compound; case; method; remark; electron affinity (from the bulk band edge, mean of both faces) [eV]
free-standing (101) slab of tetragonal (P42/nmc) HfO2 with 5 cation layers; hkl in the 3.6 × 3.6 × 5.2 Å cell setting, 6 H2O/45 Å² adsorbed on each face; r2SCAN+rVV10; "not checked against measurements; some molecules are loosely bound and turn easily; sensitive to the arrangement of H; the k-mesh can miss a band edge"; 0.46